First-principles data

Compound  Space group  System  Method  Remark  Formation energy E_f [eV]
ScAl2N3  P-6m2  neutral N vacancy (next to 3 Al and 2 Sc), vs. pure elements, 48 atoms/cell  HSE06  doubtful: it includes the strain energy of another functional's geometry  4.96
Sn6GeO8  P63mc  neutral O vacancy (site 3 of 4), vs. pure elements, 30 atoms/cell  PBEsol  -  3.56
Cd5Zn2S6Se  R3m  neutral Zn on the Cd site (site 3 of 5), vs. pure elements, 42 atoms/cell  r2SCAN-L  doubtful: it includes the strain energy of another functional's geometry  -0.35
Sc4SeS3  Cmmm  neutral S-on-Se antisite, 32-atom cell, from the pure elements  r2SCAN  -  -0.54
Mo5CuAl2  P-4m2  neutral Al-on-Mo antisite (next to 4 Al, 2 Cu and 8 Mo), 32-atom cell, from the pure elements  HSE06  doubtful: it includes the strain energy of another functional's geometry  -0.76
MgPt5Ag2  C2/m  neutral interstitial B atom, vs. pure elements, 32 atoms/cell  SevenNet-0 (machine-learned potential)  -  -0.93
W3VS5Se3  Pm  neutral W vacancy (site 3 of 3), vs. pure elements, 24 atoms/cell  HSE06  doubtful: it includes the strain energy of another functional's geometry  6.04
MgLaPd2Zn  I-4m2  neutral Mg on the Zn site, vs. pure elements, 25 atoms/cell  rev-vdW-DF2  doubtful: it includes the strain energy of another functional's geometry  0.18
ScZnGaAl  Pmmm  neutral interstitial C atom, vs. pure elements, 32 atoms/cell  PET-OMat-S (machine-learned potential)  -  0.83
UFe8Al4  C2/m  neutral Al-on-Fe antisite (site 1 of 2), 26-atom cell, from the pure elements  LDA  doubtful: it includes the strain energy of another functional's geometry  -0.15
Ti6Cr2C3N5  P1  neutral C vacancy (site 2 of 3), vs. pure elements, 32 atoms/cell  r2SCAN  -  1.23
Ta4NbMo2C7  Cm  neutral C vacancy (next to 1 Mo, 2 Nb and 3 Ta), 42-atom cell, from the pure elements  PET-OMat-S (machine-learned potential)  -  0.01
Ag12Zn3Ga  P4/mmm  neutral Ag vacancy (site 3 of 5), 32-atom cell, from the pure elements  PET-OMat-S (machine-learned potential)  -  0.60
Ti3WSi8  C222  neutral Si vacancy (next to 5 Si, 4 Ti and 1 W), vs. pure elements, 24 atoms/cell  PET-MAD-S 1.6 (machine-learned potential)  -  1.68
GaAl5P3As3  Pm  neutral interstitial H atom, vs. pure elements, 24 atoms/cell  r2SCAN+D3(BJ)  doubtful: it includes the strain energy of another functional's geometry  1.82
Nb6WZn  I4/mmm  neutral W vacancy, vs. pure elements, 32 atoms/cell  MS-PBEl  doubtful: it includes the strain energy of another functional's geometry  2.31
ScIn2N3  Immm  neutral In vacancy, 30-atom cell, from the pure elements  HSE06  doubtful: it includes the strain energy of another functional's geometry  5.56
Hf3AlCN  P-3m1  neutral Hf self-interstitial, vs. pure elements, 48 atoms/cell  BEEF-vdW  doubtful: it includes the strain energy of another functional's geometry  2.17
SnSi2  P2/m  neutral interstitial H atom, Si-rich case, periodic cell with 24 atoms  r2SCAN+rVV10  doubtful: it includes the strain energy of another functional's geometry  1.18
AuBi2Sb  R-3m  neutral Bi vacancy, vs. pure elements, 28 atoms/cell  r2SCAN+SOC  doubtful: it includes the strain energy of another functional's geometry  0.93
Y2HfPt3Si4  P-4m2  neutral Y vacancy, 30-atom cell, from the pure elements  r2SCAN+SOC  doubtful: it includes the strain energy of another functional's geometry  4.37
La2Pd5Ge2  P4/mmm  neutral Pd vacancy (14-fold site), vs. pure elements, 36 atoms/cell  r2SCAN  -  1.74
AuAg2In  P4/mmm  neutral Au vacancy, vs. pure elements, 32 atoms/cell  r2SCAN+D3(BJ)  doubtful: it includes the strain energy of another functional's geometry  0.87
Hf2ZrS4Te2  P-3m1  neutral Te-on-S antisite (next to 3 Hf), 36-atom cell, from the pure elements  r2SCAN+D3(BJ)-ATM  -  1.51
Hf3TaNb3C7  Cm  neutral C vacancy (site 7 of 7), vs. pure elements, 42 atoms/cell  HSE06  doubtful: it includes the strain energy of another functional's geometry  -0.16
Ba2SrPt7B2  C2/m  neutral B vacancy, vs. pure elements, 36 atoms/cell  MACE-MPA-0 (machine-learned potential)  -  1.01
V3Mo2Rh  P4/mmm  neutral Mo vacancy, vs. pure elements, 24 atoms/cell  PBEsol  -  3.18
In9GaSn2  P4/mmm  neutral Ga self-interstitial, vs. pure elements, 24 atoms/cell  PBEsol  doubtful: a label or description may not fit the structure that was computed  0.33
YbCuSb  P63/mmc  neutral Yb vacancy, vs. pure elements, 24 atoms/cell  r2SCAN  doubtful  2.50
Nb2MoRu  P4/mmm  neutral Ru vacancy, 32-atom cell, from the pure elements  PBEsol  -  2.73
CuGaSn3O8  Cm  neutral O vacancy (site 4 of 6), vs. pure elements, 26 atoms/cell  SevenNet-0 (machine-learned potential)  -  3.91
ScBiFe2O6  Amm2  neutral Sc on the Fe site, vs. pure elements, 30 atoms/cell  LDA  not the ground state; doubtful: it includes the strain energy of another functional's geometry  -6.29